DFT results

SrRh4Ge6 (space group P-6m2) by DFT-PBEsol => net moment 0.00 μB per atom
Li2BaGeS4 (space group I-42m) by DFT-r2SCAN => net moment 0.00 μB per atom
LuAlF6 (space group I4/m, #87) by DFT-r2SCAN => net moment 0.00 μB per atom
KSmSe2 (space group R-3m, #166) by r2SCAN+rVV10 (remark: 4f moments left out) => net moment 0.00 μB per atom
Tl2BiIBr4 (space group Pnma, #62) by r2SCAN+rVV10 => net moment 0.00 μB per atom
Cs4WO5 (space group C2) by DFT-r2SCAN => net moment 0.00 μB per atom
Hf2GeTe2 (space group R3m, #160) by r2SCAN+rVV10 => net moment 0.00 μB per atom
K2YScO4 (space group C2/m, #12) by r2SCANh => net moment 0.00 μB per atom
Ta2Si (ditantalum silicide) (space group I4/mcm, #140) by r2SCAN+rVV10 => net moment 0.00 μB per atom
La2Au2In (space group P4/mbm, #127) by DFT-r2SCAN => net moment 0.00 μB per atom
Ti2Si2SbTe (space group P4mm) by DFT-r2SCAN => net moment 0.00 μB per atom
NaSn2 (space group P4/nmm, #129) by DFT-r2SCAN => net moment 0.00 μB per atom
HgTl3Bi (space group I4mm, #107) by r2SCAN+rVV10 => net moment 0.00 μB per atom
MgNiCu4H4 (space group Cmmm, #65) by DFT-r2SCAN => net moment 0.00 μB per atom
AgLuTe2 (space group P3m1, #156) by DFT-r2SCAN => net moment 0.00 μB per atom
SnO (space group Pca21) by optB86b-vdW => net moment 0.00 μB per atom
Ba2PbBi2 (space group Immm, #71) by DFT-PBEsol => net moment 0.00 μB per atom
DyCl3 (dysprosium trichloride) (space group C2/m, #12) by r2SCAN+rVV10 (remark: 4f moments left out) => net moment 0.00 μB per atom
YIn(BO3)2 (space group R-3, #148) by r2SCAN+rVV10 => net moment 0.00 μB per atom
Sc4Pd3Pt (space group Im-3m, #229) by DFT-PBEsol => net moment 0.00 μB per atom
ZrSeI2 (space group C2/m, #12) by DFT-PBE => net moment 0.00 μB per atom
Zn2GeS4 (space group I-4) by DFT-r2SCAN => net moment 0.00 μB per atom
alpha-boric oxide by r2SCAN+rVV10 => net moment 0.00 μB per atom
Au2SiP2 (space group I-42d, #122) by DFT-r2SCAN => net moment 0.00 μB per atom
SrLaNi3As3O (space group P4/nmm) by DFT-PBEsol => net moment 0.00 μB per atom
TiTaOs2 (space group Fm-3m, #225) by DFT-r2SCAN => net moment 0.00 μB per atom
CaAgCd (space group Pnma, #62) by DFT-r2SCAN => net moment 0.00 μB per atom
Ba2ThPoO6 (space group P21/c) by DFT-r2SCAN => net moment 0.00 μB per atom
Hg4TaCl6 (space group P-31m, #162) by DFT-r2SCAN => net moment 0.00 μB per atom
CdCl (cadmium monochloride) (space group Immm, #71) by r2SCAN+rVV10 => net moment 0.00 μB per atom
anorpiment (diarsenic trisulfide) by r2SCAN+rVV10 => net moment 0.00 μB per atom
PbSe6Br2 (space group C2/m) by r2SCAN+rVV10 => net moment 0.00 μB per atom